Simulation summary

With ωB97M-V/SMD//B3LYP-D4, we obtain for the first activated complex formed as NH3 breaks the Si–N bond of Si(NH2)3–N(SiH3)2 (a cluster mimicking silicon nitride) in aqueous medium (3 further explicit waters, etchant at 1 mol/L, associative path; at this point: Si-O forms and H transfer) a Si-N Wiberg bond order (bond to the leaving group) of 0.73, an intrinsic atomic orbital charge on the central Si of 1.73 e, an intrinsic atomic orbital charge on the leaving N of -1.33 e and a Si-O Wiberg bond order (forming bond) of 0.12.
With ωB97M-V/SMD//B3LYP-D4, we obtain for the first transition state in the aqueous cleavage of the Si-N bond of Si(CH3)3-NHSiH3 (a cluster model of SiCN) by acid hydrolysis with H3O⁺ (3 further explicit waters, etchant at 1 mol/L, associative path; at this point: Si-O forms) a Si-N Wiberg bond order (bond to the leaving group) of 0.50, an intrinsic atomic orbital charge on the central Si of 1.47 e, an intrinsic atomic orbital charge on the leaving N of -0.92 e and a Si-O Wiberg bond order (forming bond) of 0.14.
Calculations on the third intermediate in the aqueous cleavage of the Si-N bond of Si(NH2)3-NHSiH3 (a cluster model of silicon nitride) by HF2⁻ with NH4⁺ (3 further explicit waters, etchant at 1 mol/L, its parts already together, associative path; at this point: adduct) with ωB97M-V/SMD//B3LYP-D4 yield a Si-N Wiberg bond order (bond to the leaving group) of 0.39, an intrinsic atomic orbital charge on the central Si of 1.76 e, an intrinsic atomic orbital charge on the leaving N of -0.96 e and a Si-F Wiberg bond order (new bond) of 0.48.
Calculations on the second TS along the Si-N cleavage path for the reaction of H3PO4 with the silicon nitride model cluster Si(NH2)2F-NHSiH3 (solvent: water) (2 further explicit waters, etchant at 1 mol/L, associative path; at this point: 2 H transfers) with ωB97M-V/SMD//B3LYP-D4 yield a Si-N Wiberg bond order (bond to the leaving group) of 0.81, an intrinsic atomic orbital charge on the central Si of 1.83 e and an intrinsic atomic orbital charge on the leaving N of -1.18 e.
Calculations on the fourth transition state in the aqueous cleavage of the Si-N bond of Si(NH2)2F-NH2 (a cluster model of silicon nitride) by HF with H3O⁺ (3 further explicit waters, etchant at 1 mol/L, its parts already together, associative path; at this point: Si-N breaks) with ωB97M-V/SMD//B3LYP-D4 yield a Si-N Wiberg bond order (bond to the leaving group) of 0.08, an intrinsic atomic orbital charge on the central Si of 1.95 e and an intrinsic atomic orbital charge on the leaving N of -0.86 e.
Calculations on the third transition state in the aqueous cleavage of the Si-N bond of Si(NH2)2F-NHSiH3 (a cluster model of silicon nitride) by H2O2 (keeping its O-O bond) (3 further explicit waters, etchant at 1 mol/L, associative path; at this point: 2 H transfers) with ωB97M-V/SMD//B3LYP-D4 yield a Si-N Wiberg bond order (bond to the leaving group) of 0.80, an intrinsic atomic orbital charge on the central Si of 1.81 e and an intrinsic atomic orbital charge on the leaving N of -1.17 e.
Calculations on the second transition state in the aqueous cleavage of the Si-N bond of Si(NHSiH3)(NH2)2-NH2 (a cluster model of silicon nitride) by HF with H3O⁺ (3 further explicit waters, etchant at 1 mol/L, its parts already together, associative path; at this point: 2 H transfers) with ωB97M-V/SMD//B3LYP-D4 yield a Si-N Wiberg bond order (bond to the leaving group) of 0.87, an intrinsic atomic orbital charge on the central Si of 1.73 e and an intrinsic atomic orbital charge on the leaving N of -1.02 e.
Calculations on the first transition state in the aqueous cleavage of the Si-N bond of SiF-NH at a corner of the cage Si4(NH)6, whose other corners bear H (a cluster model of silicon nitride) by HF2⁻ (3 further explicit waters, etchant at 1 mol/L, associative path; at this point: Si-F forms and H transfer) with ωB97M-V/SMD//B3LYP-D4 yield a Si-N Wiberg bond order (bond to the leaving group) of 0.77, an intrinsic atomic orbital charge on the central Si of 1.80 e, an intrinsic atomic orbital charge on the leaving N of -1.19 e and a Si-F Wiberg bond order (forming bond) of 0.18.
Calculations on the second intermediate in the aqueous cleavage of the Si-N bond of Si(NH2)2F-NHSiH3 (a cluster model of silicon nitride) by water (2 further explicit waters, in pure water, associative path; at this point: adduct) with ωB97M-V/SMD//B3LYP-D4 yield a Si-N Wiberg bond order (bond to the leaving group) of 0.74, an intrinsic atomic orbital charge on the central Si of 1.81 e, an intrinsic atomic orbital charge on the leaving N of -1.19 e and a Si-O Wiberg bond order (new bond) of 0.70.
Calculations on the second transition state in the aqueous cleavage of the Si-N bond of Si(NHSiH3)(NH2)2-NH2 (a cluster model of silicon nitride) by H3PO4 (3 further explicit waters, etchant at 1 mol/L, associative path; at this point: 2 H transfers) with ωB97M-V/SMD//B3LYP-D4 yield a Si-N Wiberg bond order (bond to the leaving group) of 0.45, an intrinsic atomic orbital charge on the central Si of 1.72 e and an intrinsic atomic orbital charge on the leaving N of -0.77 e.
With ωB97M-V/SMD//B3LYP-D4, we obtain for the second intermediate in the aqueous cleavage of the Si-N bond of Si(OSiH3)3-NHSiH3 (a cluster model of silicon oxynitride) by water (helped by H3PO4) (3 further explicit waters, etchant at 1 mol/L, associative path; at this point: adduct) a Si-N Wiberg bond order (bond to the leaving group) of 0.39, an intrinsic atomic orbital charge on the central Si of 1.85 e and an intrinsic atomic orbital charge on the leaving N of -0.93 e.
With ωB97M-V/SMD//B3LYP-D4, we obtain for the fifth intermediate in the aqueous cleavage of the Si-N bond of Si(NH2)F2-N(SiH3)2 (a cluster model of silicon nitride) by HF2⁻ (3 further explicit waters, etchant at 1 mol/L, associative path; at this point: adduct) a Si-N Wiberg bond order (bond to the leaving group) of 0.45, an intrinsic atomic orbital charge on the central Si of 1.90 e, an intrinsic atomic orbital charge on the leaving N of -1.10 e and a Si-O Wiberg bond order (new bond) of 0.60.